Calculated properties

Task: estimate the PET-OMAD-S (machine-learned potential) result for Zn2CdSe3 (P3m1) (pressurized to 3 GPa) (remark: without LO-TO splitting).
Answer: ω_max(Γ) 241 1/cm

Q: What does DFT (PBEsol) give for WTi5Sb2 (P-4m2)?
A: The elastic stiffness constant C44 is 5.70 GPa and the VRH Poisson's ratio is 0.423.

Q: What does QSGW give for Cl (P21/c) (pressurized to 3 GPa)?
A: The computed lowest direct band-gap energy E_dir is 5.486 eV.

Task: estimate the DFT (PBEsol) result for ZrSi2C3 (Imm2).
Answer: average volume per atom 12 Å³ per atom